First-principles data

formula; symmetry; method; result
Ca1 Co1 Mg1 S4 Sn1; P2₁/m; DFT-r2SCAN; atomic volume 23 A^3/atom
Al1 Ge1 Mn4 Ni1 Rh1; Pmm2; DFT-r2SCAN; B0 116 GPa